Calculated properties

* NbSi2 (P6222), Li on Si's site: r2SCAN Bader charge on Li 0.82 e, atomic magnetic moment of lithium 0 μ_B, relaxation volume 2.3 Å3, closest Li-Si contact 2.53 Å, closest Li-Nb contact 2.68 Å